DFT results

the La2MgZn4Ga3 (100) surface (No. 115) (top layer LaZn2Ga2, then LaMgZn2Ga and, on the other side, top layer LaMgZn2Ga, then LaZn2Ga2) was studied in r2SCAN, where its γ_avg equals 1.25 J m⁻² and its average tensile surface stress (τ_11 + τ_22)/2 equals 1.2 N/m.
The (0001) surface of 4H-SnSe2 (P63mc) (ending in Se over Sn) was studied in r2SCAN+rVV10, where its γ_avg equals 0.15 J m⁻², its work of cleavage equals 18.3 meV Å⁻² and its average tensile surface stress (τ_11 + τ_22)/2 equals 0.1 N/m.
Within r2SCAN, the Co2MnGe (111) surface (No. 225) (top layer Co, then Ge and, on the other side, top layer Mn, then Co) is found to have a γ_avg of 2.38 J m⁻² and an average tensile surface stress (τ_11 + τ_22)/2 of 1.3 N/m.
Within r2SCAN, the CdZnS2 (30-1) surface (No. 8) (top layer Cd2Zn2S3, then S and, on the other side, top layer S, then Cd2Zn2S3) is found to have a γ_avg of 0.51 J m⁻² and an average tensile surface stress (τ_11 + τ_22)/2 of 0.2 N/m.
Within r2SCAN, the La5Si4 (110) surface (No. 92) (top layer 2 La, then 2 Si and, on the other side, top layer 2 Si, then 2 La) is found to have a γ_avg of 0.93 J m⁻² and an average tensile surface stress (τ_11 + τ_22)/2 of 1.5 N/m.
Within r2SCAN, the CaLaPdAu (100) surface (No. 38) (top layer CaPd, then LaAu and, on the other side, top layer LaAu, then CaPd) is found to have a γ_avg of 0.92 J m⁻² and an average tensile surface stress (τ_11 + τ_22)/2 of 0.8 N/m.
Within r2SCAN, the YSc2AlC (001) surface (No. 123) (top layer YAl, then Sc2C and, on the other side, top layer Sc2C, then YAl) is found to have a γ_avg of 1.33 J m⁻² and an average tensile surface stress (τ_11 + τ_22)/2 of 0.9 N/m.
the Y3InC (100) surface (No. 221) (top layer YIn, then Y2C and, on the other side, top layer Y2C, then YIn) was studied in r2SCAN, where its γ_avg equals 1.25 J m⁻² and its average tensile surface stress (τ_11 + τ_22)/2 equals 0.9 N/m.
Within r2SCAN, the PrCuAl3 (101) surface (No. 107) (top layer a half-occupied layer of Pr, then Al and Cu and, on the other side, top layer a half-occupied layer of Pr, then Al and Al) is found to have a γ_avg of 1.55 J m⁻² and an average tensile surface stress (τ_11 + τ_22)/2 of 0.9 N/m.
Within r2SCAN, the (001) surface of Dy5S7 (C2/m) (ending in S over Dy) is found to have a γ_avg of 0.67 J m⁻² and an average tensile surface stress (τ_11 + τ_22)/2 of -0.8 N/m.
Within r2SCAN, the (111) surface of TaMnRuRh (F-43m) (ending in half a plane of Rh over Mn and, on the other side, ending in half a plane of Rh over Ta) is found to have a γ_avg of 2.86 J m⁻² and an average tensile surface stress (τ_11 + τ_22)/2 of 2.6 N/m.
Within r2SCAN, the AgMg2AlS4 (110) surface (No. 121) (top layer S, then 2 Mg and, on the other side, top layer AgAlS2, then S) is found to have a γ_avg of 0.64 J m⁻², a filled surface-state level above E_v of 0.20 eV and an average tensile surface stress (τ_11 + τ_22)/2 of 0.2 N/m.